[r²SCAN+U shifted to the HSE06 gap] MnFe7P8O32 (space group Pm, no. 6): direct absorption onset at α = 1 μm⁻¹ = 3.55 eV, calculated absorption onset energy minus bandgap = 0.32 eV, direct absorption onset at α = 10 μm⁻¹ = 4.34 eV, α at 589 nm (direct transitions only) = 0.00 per μm, photovoltaic efficiency limit of a 0.5 μm film from direct optical transitions = 1.7 %
[HSE06] RaLi4N2 (space group I41/amd, no. 141): calculated Eg (direct) = 1.44 eV, calculated band gap in the presence of spin-orbit coupling = 1.01 eV, calculated SOC-corrected minimum direct gap = 1.39 eV
[r2SCAN] Pt2YSr (space group Pmn21, no. 31): electric field gradient (EFG) Vzz at strontium nuclei = -4.27 ×10²¹ V/m², strontium electric field gradient (EFG) asymmetry parameter = 0.34, abs(CQ) for Sr = 31.5 MHz, position of the highest-frequency peak in the strontium NQR spectrum = 5.20 MHz, electric field gradient (EFG) Vzz at yttrium nuclei = 4.48 ×10²¹ V/m², yttrium electric field gradient (EFG) asymmetry parameter = 0.50
[r2SCAN] Hf4AuAlC2 (space group P-6m2): per-atom electron population of the occupied Hf(5d) states = 2.9, band center ε_5d − EF of occupied Hf states = -2.82 eV, per-atom electron population of the occupied Au(5d) states = 9.5, band center ε_5d − EF of occupied Au states = -4.87 eV, per-atom electron population of the occupied Al(3p) states = 2.3, band center ε_3p − EF of occupied Al states = -2.25 eV